DFT results

KNa3O2 (Imma); MACE-MPA-0 (machine-learned potential); bulk modulus B<sub>0</sub> 30 GPa
ZnIn<sub>2</sub>SnN<sub>4</sub> (No. 25); MACE-MPA-0 (machine-learned potential); bulk modulus B<sub>0</sub> 124 GPa
Sr<sub>6</sub>IrRhC<sub>6</sub>P<sub>4</sub>N<sub>2</sub> (No. 6); r2SCAN meta-GGA; bulk modulus B<sub>0</sub> 34 GPa
CsCrTe<sub>2</sub> (No. 12); DFT (PBEsol); bulk modulus B<sub>0</sub> 36 GPa
Li4Ba2SrCaBi4 (C2/m); r2SCAN meta-GGA; bulk modulus B<sub>0</sub> 31 GPa
TaPd<sub>2</sub> (No. 69); r2SCAN meta-GGA; bulk modulus B<sub>0</sub> 225 GPa
TaWCr<sub>2</sub> (No. 225); DFT (PBEsol); bulk modulus B<sub>0</sub> 271 GPa
FeCo<sub>3</sub>Pt<sub>2</sub>Ni<sub>6</sub> (No. 71); EAM (force field); bulk modulus B<sub>0</sub> 190 GPa
Zr<sub>4</sub>GaSi (No. 97); DFT (PBEsol); bulk modulus B<sub>0</sub> 124 GPa
YNiIn2 (Cmcm); MACE-MPA-0 (machine-learned potential); bulk modulus B<sub>0</sub> 74 GPa
Ba<sub>2</sub>Pt<sub>3</sub>Zn<sub>6</sub> (No. 189); DFT (PBEsol); bulk modulus B<sub>0</sub> 63 GPa
BaPt<sub>2</sub>In (No. 194); DFT (PBEsol); bulk modulus B<sub>0</sub> 62 GPa
MgPt<sub>3</sub> (No. 65); HISS; bulk modulus B<sub>0</sub> 212 GPa
RuCo<sub>4</sub>Rh<sub>4</sub> (No. 8); MACE-MPA-0 (machine-learned potential); bulk modulus B<sub>0</sub> 235 GPa
MnRu<sub>5</sub>Ga<sub>4</sub> (No. 123); DFT (PBEsol); bulk modulus B<sub>0</sub> 234 GPa
BeHg<sub>3</sub>S<sub>4</sub> (No. 121); PET-OMat-S (machine-learned potential); bulk modulus B<sub>0</sub> 58 GPa